Simulation summary

r2SCAN run on Pd4BiAs (space group C2/c) finished: bare plasma frequency ω_pl = 4.40 eV, r.m.s. Fermi speed = 5.21 ×10⁵ m/s, resistivity–mean free path product (ρλ) = 14.5 ×10⁻¹⁶ Ω m², lowest free-carrier plasma energy = 3.19 eV, maximum Drude plasma frequency = 5.13 eV, electrical resistivity times electron mean free path (ρ·λ) for transport along the best axis = 10.4 ×10⁻¹⁶ Ω m²
r2SCAN run on Ti4CN3 (space group R-3m) finished: bare plasma frequency ω_pl = 6.15 eV, r.m.s. Fermi speed = 6.29 ×10⁵ m/s, resistivity–mean free path product (ρλ) = 8.54 ×10⁻¹⁶ Ω m², lowest free-carrier plasma energy = 5.52 eV, maximum Drude plasma frequency = 6.44 eV, electrical resistivity times electron mean free path (ρ·λ) for transport along the best axis = 7.89 ×10⁻¹⁶ Ω m²
r²SCAN+U run on triclinic Rb₅Np₂F₁₂ (space group P1̄, triclinic) finished: bare plasma frequency ω_pl = 0.24 eV, r.m.s. Fermi speed = 0.28 ×10⁵ m/s, resistivity–mean free path product (ρλ) = 256 ×10⁻¹⁶ Ω m², lowest free-carrier plasma energy = 0.02 eV, maximum Drude plasma frequency = 0.42 eV, electrical resistivity times electron mean free path (ρ·λ) for transport along the best axis = 87.1 ×10⁻¹⁶ Ω m²
r2SCAN run on Ca2Ga3Al4Ge (space group P-4m2) finished: bare plasma frequency ω_pl = 5.09 eV, r.m.s. Fermi speed = 9.58 ×10⁵ m/s, resistivity–mean free path product (ρλ) = 20.4 ×10⁻¹⁶ Ω m², lowest free-carrier plasma energy = 1.86 eV, maximum Drude plasma frequency = 6.09 eV, electrical resistivity times electron mean free path (ρ·λ) for transport along the best axis = 14.9 ×10⁻¹⁶ Ω m²